DFT results

Crystal & System & Method & Remark & Mean nearest-neighbor cation–anion distance in cation layer 1 from the polarization's positive face [Å] & Mean nearest-neighbor cation–anion distance in cation layer 2 from the polarization's positive face [Å] \\
\hline
unsupported 2-cation-layer (001) slab cleaved from ferroelectric o-HfO2 (Pca21) & polar axis along c, 2 H2O adsorbed on each surface per 26 Å² cell & r2SCAN+rVV10 & not checked against measurements; it may have no barrier to the lower form; only metastable & 2.124 & 2.185 \\